DFT results

| Compound | Symmetry | Functional | Remark | Result |
|---|---|---|---|---|
| GdPtP | P-6m2 | r²SCAN | - | elastic tensor component C11 244 GPa; elastic tensor component C12 149 GPa; elastic tensor component C13 79.2 GPa; elastic tensor component C33 163 GPa; elastic tensor component C44 53.7 GPa |
| Ag1 Rh5 Sc6 | Immm, no. 71 | r²SCAN | - | elastic tensor component C11 206 GPa; elastic tensor component C12 109 GPa; elastic tensor component C13 94.7 GPa; elastic tensor component C22 197 GPa; elastic tensor component C23 109 GPa; elastic tensor component C33 207 GPa |
| Ba1 Mn1 Se4 Si1 | P2_1/m, no. 11 | r2SCAN+rVV10 | - | elastic tensor component C44 16.3 GPa; elastic tensor component C55 21.3 GPa; elastic tensor component C66 11.9 GPa; elastic tensor component C15 -10.3 GPa; elastic tensor component C25 -3.8 GPa; elastic tensor component C35 3.8 GPa |
| Mg1 O7 V3 | Pnma, no. 62 | r2SCAN+U | - | elastic tensor component C11 111 GPa; elastic tensor component C12 53.1 GPa; elastic tensor component C13 29.8 GPa; elastic tensor component C22 251 GPa; elastic tensor component C23 24.7 GPa; elastic tensor component C33 176 GPa |
| Ba2 P1 Sb2 Sn2 | C2/m, no. 12 | r2SCAN+rVV10 | - | elastic tensor component C44 19.0 GPa; elastic tensor component C55 14.7 GPa; elastic tensor component C66 6.4 GPa; elastic tensor component C15 4.7 GPa; elastic tensor component C25 1.4 GPa; elastic tensor component C35 1.5 GPa |
| Au3 Pd2 | P4/mmm, no. 123 | r²SCAN | elastically unstable | elastic tensor component C11 161 GPa; elastic tensor component C12 166 GPa; elastic tensor component C13 158 GPa; elastic tensor component C33 173 GPa; elastic tensor component C44 80.1 GPa; elastic tensor component C66 94.9 GPa |
| Ca3 Ga5 | Cmcm, no. 63 | r²SCAN | - | elastic tensor component C11 102 GPa; elastic tensor component C12 31.7 GPa; elastic tensor component C13 30.6 GPa; elastic tensor component C22 102 GPa; elastic tensor component C23 23.6 GPa; elastic tensor component C33 100 GPa |
| CoAuSb2 | P-3m1 | r²SCAN | - | elastic tensor component C11 151 GPa; elastic tensor component C12 79.3 GPa; elastic tensor component C13 58.7 GPa; elastic tensor component C33 178 GPa; elastic tensor component C44 19.8 GPa; elastic tensor component C14 10.1 GPa |